Simulation summary

* AcPd2Al (Pnma, No. 62): r²SCAN mass per unit volume 9.10 g/cm³, E_compound − E_competing phases 30 meV per atom, cohesive energy (E_coh) 4.70 eV atom⁻¹, density of states at the Fermi level 0.49 per eV per atom
* ordered AgI0.5Br0.5 (R-3m, No. 166): r2SCAN+rVV10 V/N 25.8 Å^3/atom
* Ag/P/3-layer ZnS/Si(110) stack: PBEsol midgap state density (log10) 13.09 per eV and cm², interface separation work (W_sep) 1.01 J m-2
* GaAs with 10^19 beryllium dopant atoms per cubic centimetre, synthesized at 875 °C with the anion share set to 0.8: r2SCAN log10 of the free hole concentration p in cm⁻³ 19.00, acceptor binding energy 0.0202 eV, base-10 logarithm of the equilibrium solubility in cm⁻³ 20.47, supersaturation Δμ -0.739 eV